DFT results

Au1 Ni2 Sc1 (space group P4/mmm, tetragonal) / MS0 (remark: doubtful) / density of states within about 0.4 eV of the Fermi level 0.294 states/eV per atom
RuNi3SiGe (space group Pm) / DFT-r2SCAN / mean distance from Ge to its 9 nearest neighbours 2.437 Å / mean distance from Si to its 9 nearest neighbours 2.384 Å